Calculated properties

Formula, Symmetry, Theory, Single-crystal elastic constant C24 [GPa], Single-crystal elastic constant C25 [GPa], Single-crystal elastic constant C26 [GPa], Single-crystal elastic constant C34 [GPa], Single-crystal elastic constant C35 [GPa], Single-crystal elastic constant C36 [GPa]
triclinic C9H12OS5, P-1, r2SCAN+rVV10, -2.9, 0.9, -0.9, 0.0, -2.0, 3.0